{"formula": "La5ScZn4", "case": "thin (110)-oriented layer, ≈8-Å-thick layer", "xc": "vdW-DF-C09", "near-Fermi-level density of states (DOS, window half-width ≈ 0.2 eV) [states/eV per atom]": 1.090}
{"formula": "Al3PAsSb", "sg": "C2221", "case": "substitutional Ga impurity at the Al site (Ga(Al)) (next to 2 P and 2 Sb), 1 out of 12", "xc": "r²SCAN+rVV10", "theoretical widest DOS gap near the Fermi level EF [eV]": 1.501, "theoretical E_gap (HOMO-LUMO) [eV]": 1.501}
{"formula": "MgLa3Al2", "sg": "P-3m1", "case": "(10-10) surface, film 9.3 angstroms in thickness", "xc": "r2SCAN meta-GGA", "electron work function [eV]": 3.20}
{"formula": "CaLa2Cu2Al7", "sg": "C2/m", "case": "neutral Cu antisite on the La site (Cu(La)), 36-atom supercell, referenced to the pure elements", "xc": "r2SCAN meta-GGA", "E_f [eV]": 2.25}
{"formula": "BaSr2Ag6", "sg": "P6/mmm", "xc": "DFT-LDA", "remark": "doubtful: it includes the strain energy of another functional's geometry", "E_f [eV atom⁻¹]": -0.22}
{"formula": "Ti3AsSe3", "sg": "P63/m", "case": "(0001) surface, film 7.0 angstroms in thickness", "xc": "HSE06 hybrid DFT", "theoretical band gap [eV]": 0.52}
{"formula": "delta-WN", "sg": "P-6m2", "case": "substitutional Ag impurity at the W site (Ag(W)), 1 out of 18", "xc": "r²SCAN+SOC", "ΔE_sub [eV]": 0.34}
{"formula": "MnFePtAl3", "sg": "I4/mmm", "xc": "PET-OMat-S (machine-learned potential)", "transverse wave speed cT in a polycrystalline solid [km/s]": 2.474, "Debye temperature ΘD from the average sound velocity [K]": 353.3}
{"formula": "Pd5Au", "sg": "C2/m", "case": "(010) surface, film 16.6 angstroms in thickness", "xc": "EAM (force field)", "E_surf [J m⁻²]": 1.67}
{"formula": "Sr2Au3AgGa4", "sg": "P-4m2", "case": "neutral Au vacancy (5-fold site), 30-atom cell, from the pure elements", "xc": "TM", "remark": "doubtful: it includes the strain energy of another functional's geometry", "E_f [eV]": 1.59}
{"formula": "InGa6P5As2", "sg": "R3m", "case": "neutral Ga-site vacancy (V(Ga)) (site 1 of 6), 42-atom supercell, referenced to the pure elements", "xc": "r²SCAN+D3(BJ)", "E_f [eV]": 4.75}
{"formula": "Au2SiTe4", "sg": "I-42m", "xc": "PET-OMat-S (machine-learned potential)", "E_f [eV atom⁻¹]": -0.03}
{"formula": "A15 V3Pd", "case": "substitutional Ga impurity at the Pd site (Ga(Pd)), doped with 25% gallium", "xc": "r²SCAN+SOC", "near-Fermi-level density of states (DOS, window half-width ≈ 0.4 eV) [states/eV per atom]": 1.066}
{"formula": "Zr3Ta2AlC2", "sg": "P3m1", "case": "neutral Zr vacancy (site 2 of 3), 32-atom cell, from the pure elements", "xc": "rev-vdW-DF2", "remark": "doubtful: it includes the strain energy of another functional's geometry", "E_f [eV]": 5.38}
{"formula": "EuFe2Si2", "sg": "I4/mmm", "case": "substitutional Cr impurity at the Fe site (Cr(Fe)), 1 out of 10", "xc": "GGA-PBEsol", "near-Fermi-level density of states (DOS, window half-width ≈ 0.4 eV) [states/eV per atom]": 2.013, "spin polarisation of the electronic states near the Fermi level [%]": 50.31, "M_tot per cell [μ_B]": 37.05, "max. atomic spin moment ms [μ_B]": 6.570}
{"formula": "NiAgAl2", "sg": "P4/mmm", "xc": "TM", "near-Fermi-level density of states (DOS, window half-width ≈ 0.2 eV) [states/eV per atom]": 0.249, "mean Fermi velocity ⟨vF⟩ [10⁵ m/s]": 9.172}
{"formula": "Ba2Pd3Ga4Sn", "sg": "C222", "case": "Zn substituting for Ga (site 1 of 3), 1 in 12", "xc": "HSE06 hybrid DFT", "remark": "doubtful: it includes the strain energy of another functional's geometry", "ΔE_sub [eV]": 0.20}
{"formula": "Ga2TaSbO8", "sg": "Cmmm", "case": "neutral Ga-site vacancy (V(Ga)), supercell of 24 atoms", "xc": "HSE06 hybrid DFT", "remark": "doubtful", "theoretical widest DOS gap near the Fermi level EF [eV]": 1.853}
{"formula": "ScTaO4", "sg": "P2/m", "xc": "GGA-PBEsol", "remark": "doubtful: it includes the strain energy of another functional's geometry", "E_f [eV atom⁻¹]": -3.10}
{"formula": "Ta10Nb", "case": "thin (001)-oriented layer, ~7 Å thick ({510} of the parent cubic lattice), outermost Ta replaced by Ti", "xc": "vdW-DF3-opt1", "theoretical band gap [eV]": 0.00}
{"formula": "Fr3Cu3As2", "sg": "R-3m", "xc": "HSE06 hybrid DFT", "theoretical widest DOS gap near the Fermi level EF [eV]": 1.792, "theoretical E_gap (HOMO-LUMO) [eV]": 1.792}
{"formula": "Ca3Ag2Al7", "sg": "R-3m", "case": "substitutional Pd impurity at the Ag site (Pd(Ag)), 1 out of 8", "xc": "AM05", "near-Fermi-level density of states (DOS, window half-width ≈ 0.4 eV) [states/eV per atom]": 0.403}
{"formula": "CrPd6Ga", "sg": "P4/mmm", "case": "substitutional Co impurity at the Pd site (Co(Pd)) (next to 4 Cr and 8 Pd), 1 out of 24", "xc": "r2SCAN meta-GGA", "remark": "doubtful", "ΔE_sub [eV]": 0.37}
{"formula": "MoRu3Al2", "sg": "P4/mmm", "case": "(110) surface, film 4.2 angstroms in thickness", "xc": "GGA-PBEsol", "E_surf [J m⁻²]": 2.67}
{"formula": "Ta11TiSn2Pb2", "sg": "C2", "xc": "SevenNet-0 (machine-learned potential)", "compression modulus [GPa]": 174}
{"formula": "Pd5Zn2Si", "sg": "Pbam", "case": "(100) surface, film 5.4 angstroms in thickness", "xc": "HSE06 hybrid DFT", "remark": "doubtful: it includes the strain energy of another functional's geometry", "E_surf [J m⁻²]": 1.39}
{"formula": "TiMoNi4Si9", "sg": "Cm", "case": "substitutional Cu impurity at the Ni site (Cu(Ni)) (site 4 of 4), 1 out of 12", "xc": "GGA-PBEsol", "near-Fermi-level density of states (DOS, window half-width ≈ 0.4 eV) [states/eV per atom]": 0.419}
{"formula": "GdCu4In", "sg": "F-43m", "case": "neutral Cu antisite on the In site (Cu(In)), 24-atom supercell, referenced to the pure elements", "xc": "BEEF-vdW", "E_f [eV]": 0.66}
{"formula": "BaMg5Pt2", "sg": "Immm", "case": "(010) surface, 12.2 Å film", "xc": "r2SCAN meta-GGA", "E_surf [J m⁻²]": 0.76}
{"formula": "MgLaSi2", "sg": "I41/amd", "xc": "optB88-vdW", "near-Fermi-level density of states (DOS, window half-width ≈ 0.4 eV) [states/eV per atom]": 0.230}
{"formula": "ZrPtGe", "sg": "Pnma", "case": "(010) surface, film 4.0 angstroms in thickness", "xc": "GGA-PBEsol", "electron work function [eV]": 4.46}
{"formula": "BaTeO4", "sg": "P21/c", "case": "(001) surface, film 13.5 angstroms in thickness", "xc": "PBEsol+D3(BJ)", "theoretical minimum direct band gap [eV]": 2.382}